Calculated properties

formula, symmetry, case, experiment, theory, remark, result
β-PbO, Pbcm, -, "band gap 2.7 eV (β-PbO massicot, orthorhombic)", HSE06@PBE, -, calculated E_gap 3.0 eV
Ba3Hf2O9Ta, P4/mmm, -, -, SevenNet-l3i5 (machine-learned potential), -, lowest optical phonon frequency at Γ (imaginary shown as negative) 66.00 cm⁻¹
cubic trilithium bismuthide, Fm-3m, -, band gap 0.7 eV (thermal gap), optB88-vdW, -, calculated E_gap 0.6 eV
Co3Cu, P-6m2, -, -, PET-OMat-S (machine-learned potential), -, V/N 11 Å³/atom
Cl3P3Pb2Ti2, P-6m2, under an applied pressure of 0.5 GPa, -, vdW-DF-C09, -, DOS near E_F (about ±0.2 eV) 0.390 states/eV per atom
CoNiPtW, Pmmm, under biaxial strain of +1.6% in the (001) plane, -, DFT (PBEsol), -, calculated E_gap 0.0 eV
AlGaIn2N4, Cm, -, -, GFN1-xTB (tight binding), -, V/N 15 Å³/atom
ErLiSe2, R-3m, -, -, DFT (PBE), doubtful, DOS near E_F (about ±0.2 eV) 0.803 states/eV per atom; spin polarization near the Fermi level -69.77 %